Within r2SCAN+D3(BJ), Cl substituting for S (next to 1 Pt and 2 Sn) in Sn2PtS6 [C2/m] (1 in 18) is found to have a cell length a of 13.19 Å, a cell length b of 3.624 Å, a unit-cell parameter c of 8.449 Å, an average bond length at the dopant site (3 nearest neighbors) of 2.710 Å and a ΔV/V (per-atom volumes) of 0.927 %. Within DFT-PBEsol, Ca3Au4Zn7 [P-1, No. 2] is found to have a DOS near E_F (about ±0.4 eV) of 0.402 states/eV per atom. Within TM, Hf3ZrTiSe10 [Cm] is found to have a computed energy band gap of 0.22 eV. A (0 0 1) slab of Pb2PdCl6 [P2_1/c, No. 14] (12.1 Å thin film) was studied in HISS+SOC, where its computed energy band gap equals 3.65 eV. A (10-10) film of LaPtPdIn (about 8 Å thick) was studied in rev-vdW-DF2, where its DOS near E_F (about ±0.2 eV) equals 0.594 states/eV per atom. Within DFT-HSE06, a (1 1 0) slab of MgZrZn2 [P4/mmm, No. 123] (6.5 Å thin film) is found to have a DOS near E_F (about ±0.2 eV) of 0.572 states/eV per atom. A (11-20) slab of SrIrGaO6 [P312, No. 149] (5.1 Å thin film) was studied in DFT-r2SCAN, where its computed energy band gap equals 1.03 eV. Within rVV10, a freestanding sheet of titanium trisulfide (TiS3) [Cmcm, No. 63] (N = 2 layers) is found to have a cleavage energy of 0.39 J m⁻². Within DFT-HSE06, germanium diselenide (GeSe2) [P4_12_12, No. 92] is found to have a ΔE_f of -0.25 eV atom⁻¹. As measured, GeSe2 (phase not stated) has a formation enthalpy of -93.2 kJ/mol, or -0.32198 eV/atom (298.15 K). Sr5Ir3O12 [P-62m, No. 189] was studied in DFT-HSE06, where its DOS near E_F (about ±0.4 eV) equals 0.316 states/eV per atom. Within DFT-HSE06, a neutral Al vacancy in a sheet of NaAlP2Se6 (calculated in a cell of 40 atoms) is found to have a VBM depth below vacuum of 6.24 eV. Ca2BeN2 [I4/mmm, No. 139] was studied in PET-MAD-S 1.6 (machine-learned potential), where its mean atomic volume equals 14.5 Å3/atom.